Calculated properties

r²SCAN+rVV10 predicts that tetragonal Al₂SnTe (I4̄2d) has a mean Al Bader volume of 12.3 Å³, a mean Sn Bader volume of 47.9 Å³ and a mean Te Bader volume of 47.6 Å³. r²SCAN+U predicts that CeSmO2Cl2 (P4mm) has a CBM effective mass of 1.90 m0. DFT (r2SCAN) gives rhombohedral Sc₈CTe₃Se₃ (R3̄m) a formation energy per atom of -1.3 eV atom⁻¹. DFT (r2SCAN) gives cubic ZrMnRuRh (F4̄3m) a V/N of 16 A^3/atom.